First-principles data

* elementary step TaNBr3* → TaNBr2* + Br* on the N-terminated (10-11) surface of ε-phase TaN: r2SCAN+rVV10//rev-vdW-DF2 (remark: this method puts whole depositions too far uphill) reaction energy for separately adsorbed reactants and products -0.75 eV
* N-N bond scission in adsorbed N2 to give 2 N* on Mo(110) precovered by 10.7 O nm⁻², 1.12 nm² surface supercell: RPBE//rev-vdW-DF2 (remark: not checked against measurements; the layer rearranges into a higher form than its reference, and a lower one may exist; the layer has a lower arrangement that the search missed) reaction energy for separately adsorbed reactants and products -1.66 eV